Computed values

Formula  Space group  Case  Method  Remark  Result
Ti2MnFePt2Al2  P-4m2  neutral Al-on-Ti antisite, 32-atom cell  HSE06  -  density of states within about 0.4 eV of the Fermi level 0.229 states/eV per atom; spin polarisation near the Fermi level 2.86 %; net spin moment of the cell 3.18 μB; largest spin moment on one atom 1.946 μB
Cu4LaSc  Cmmm  substitutional Co impurity at the Cu site (Co(Cu)), 1 in 16  N12  -  density of states within about 0.4 eV of the Fermi level 0.750 states/eV per atom
CGe2Si3  P3m1  substitutional As impurity at the Ge site (As(Ge)) (site 1 of 2), 1 in 8  LDA  -  density of states within about 0.4 eV of the Fermi level 0.144 states/eV per atom
marcasite-type N2Ru  -  substitutional Mo impurity at the Ru site (Mo(Ru)), 1 in 8  optPBE-vdW  -  density of states within about 0.4 eV of the Fermi level 0.413 states/eV per atom
BiCu3Se4  Pmm2  -  HSE06  -  density of states within about 0.4 eV of the Fermi level 0.436 states/eV per atom
La4N2Sb  P2_1/m  -  TM  -  density of states within about 0.4 eV of the Fermi level 0.623 states/eV per atom
AlGeNi4  Pmc2_1  substitutional Tl impurity at the Al site (Tl(Al)), 1 in 4  r2SCAN  -  density of states within about 0.4 eV of the Fermi level 0.532 states/eV per atom
Al5Co2  P6_3/mmc  substitutional Rh impurity at the Co site (Rh(Co)) (6-fold site), 1 in 8  r2SCAN  doubtful: the average over energy may be far from the value at the Fermi level itself, and can even change the other way  density of states within about 0.4 eV of the Fermi level 0.242 states/eV per atom
Co7LiMn4Si4  Amm2  middle pair  r2SCAN  -  density of states within about 0.4 eV of the Fermi level 0.403 states/eV per atom; spin polarisation near the Fermi level 45.24 %; net spin moment of the cell 36.05 μB; largest spin moment on one atom 3.251 μB; interaction energy of the pair (negative for attraction) -0.071 eV
Al2In2Mo2Sc  Imm2  -  SCAN  -  density of states within about 0.4 eV of the Fermi level 0.493 states/eV per atom
Mo6NbTi  P4/mmm  neutral Ti vacancy (V(Ti)), 32-atom cell  PBEsol  -  density of states within about 0.4 eV of the Fermi level 0.735 states/eV per atom
CNNb2  P6_3/mmc  substitutional B impurity at the C site (B(C)), 1 in 8  PBEsol  -  density of states within about 0.4 eV of the Fermi level 0.378 states/eV per atom
Ca4AlSn3  C2/c  Zr substituting for Ca, 1 in 16  PBEsol  -  density of states within about 0.4 eV of the Fermi level 0.396 states/eV per atom
Ba2Nb5O9  P4/mmm  substitutional Na impurity at the Ba site (Na(Ba)), 1 in 4  HSE06  -  density of states within about 0.4 eV of the Fermi level 0.112 states/eV per atom
AlC2GeMo4  P-6m2  -  PBEsol  -  density of states within about 0.4 eV of the Fermi level 0.589 states/eV per atom
CoAgSb2  P-3m1  -  LDA  -  density of states within about 0.4 eV of the Fermi level 0.697 states/eV per atom
CaPtSi  P2_13  substitutional Ga impurity at the Si site (Ga(Si)), 1 in 16  r2SCAN  -  density of states within about 0.4 eV of the Fermi level 0.273 states/eV per atom
Sc3Rh4Ga  R-3m  Cu substituting for Rh (8-fold site), 1 in 16  PBEsol  -  density of states within about 0.4 eV of the Fermi level 0.412 states/eV per atom
MoNNb  P4/nmm  neutral Nb vacancy (V(Nb)), 24-atom cell  mBEEF  -  density of states within about 0.4 eV of the Fermi level 0.369 states/eV per atom
Nb2Al  I4/mcm  Zn substituting for Al, 1 in 16  HSE06  -  density of states within about 0.4 eV of the Fermi level 0.514 states/eV per atom
AuMg2Rh  Fm-3m  neutral Au vacancy (V(Au)), 32-atom cell  HSE06  -  density of states within about 0.4 eV of the Fermi level 0.308 states/eV per atom
Zr5Al2Sb  Fmmm  neutral Zr vacancy (14-fold site), 32-atom cell  HSE06  doubtful: the average over energy may be far from the value at the Fermi level itself, and can even change the other way  density of states within about 0.4 eV of the Fermi level 0.691 states/eV per atom
Au2Cu2Sn3Bi  P3m1  neutral C interstitial, 32-atom cell  r²SCAN+rVV10  -  density of states within about 0.4 eV of the Fermi level 0.374 states/eV per atom
Ga2PdSc3  P4/mmm  -  r2SCAN  -  density of states within about 0.4 eV of the Fermi level 0.514 states/eV per atom; shear modulus (Hill average) 41.76 GPa; Young's modulus (Hill average) 109.2 GPa; elastic constant C11 127.5 GPa; elastic constant C12 83.14 GPa; elastic constant C13 77.61 GPa